DFT results

With DFT-PBEsol, we obtain for a (010)-oriented surface of YScN$_2$ [C2/m] (6.6 Å film) a VBM depth below vacuum of 3.06 eV.
Calculations on a (100)-oriented surface of InGaTe$_5$ [I$\bar{4}$] (11.9 Å film) with HSE06@PBE yield a VBM depth below vacuum of 5.78 eV.
Calculations on a (110)-oriented surface of In$_2$BrI [Amm2] (9.8 Å film) with DFT-HSE06 yield a VBM depth below vacuum of 5.07 eV.
With DFT (LDA), we obtain for a (001)-oriented surface of karrooite (MgTi$_2$O$_5$) [Cmcm] (5.1 Å film) a VBM depth below vacuum of 6.31 eV.
Calculations on a sheet of PtS2 [P-3m1] (1 layer) with DFT-PBEsol yield a VBM depth below vacuum of 6.36 eV.
With DFT-PBE, we obtain for a (110)-oriented surface of NaCl-type CdSe (4.0 Å film) a VBM depth below vacuum of 5.08 eV. When CdSe (wurtzite, P63mc) is measured, the ionisation energy is 6.62 eV ((110) face, photothreshold).
Calculations on a (11-20) film of SrPbCl4 (about 8 Å thick ({110} on the underlying cubic axes), with Ca for the outermost Pb) with DFT-r2SCAN yield a VBM depth below vacuum of 6.40 eV.
Calculations on a (110)-oriented surface of zinc-blende AlP [F$\bar{4}$3m] (9.7 Å film) with DFT-HSE06 yield a VBM depth below vacuum of 6.22 eV.